Computed values

We ran SevenNet-l3i5 (machine-learned potential) on Y8ZnAl2 (C2/m) (remark: doubtful: it relaxed to a cell whose proportions differ from the given one's by over 8%) and found that its modulus of rigidity (Hill average) is 10.37 GPa, its Hill-averaged Young's modulus is 29.00 GPa, its isotropic Poisson ratio (VRH) is 0.398, its polycrystalline longitudinal sound velocity is 3.656 km/s, its transverse acoustic velocity v_T in polycrystalline form is 1.507 km/s and its Debye temperature from elastic constants is 168.3 K.